Ti₄Zn₃Sn (space group Pmma) | r2SCAN | states at the Fermi level per eV per atom of its element (Ti 3d): 0.74 | states at the Fermi level per eV per atom of its element (Zn 3d): 0.012 | states at the Fermi level per eV per atom of its element (Sn 5s): 0.005 | states at the Fermi level per eV per atom of its element (Sn 5p): 0.099
Ca₆Mg₂O (space group Fm3̄m) | r2SCAN | states at the Fermi level per eV per atom of its element (Ca 3d): 0.88 | states at the Fermi level per eV per atom of its element (O 2p): 0.023
Sc₄SbTe₃ (space group Cmmm) | r2SCAN+rVV10 | states at the Fermi level per eV per atom of its element (Sc 3d): 1.07 | states at the Fermi level per eV per atom of its element (Sb 5s): 0.005 | states at the Fermi level per eV per atom of its element (Sb 5p): 0.056 | states at the Fermi level per eV per atom of its element (Te 5s): 0.005 | states at the Fermi level per eV per atom of its element (Te 5p): 0.063
Ti3FeIr2Ga2Al (space group Amm2) | r2SCAN | states at the Fermi level per eV per atom of its element (Ti 3d): 0.40 | states at the Fermi level per eV per atom of its element (Fe 3d): 0.36 | states at the Fermi level per eV per atom of its element (Ir 5d): 0.14 | states at the Fermi level per eV per atom of its element (Ga 4s): 0.012 | states at the Fermi level per eV per atom of its element (Ga 4p): 0.19 | states at the Fermi level per eV per atom of its element (Al 3p): 0.21